Computed values

Si diffusion along the (21-31) twin boundary in hcp Ru / PBEsol (remark: the same calculation in r2SCAN missed its lab check) / E(substitutional Si) − E(most stable Si state there) 0.00 eV / energy of the Si–vacancy pair on the Ru lattice sites above the Si ground-state configuration there 1.52 eV / energy penalty for Si as an interstitial or interstitialcy relative to its most stable state there 0.40 eV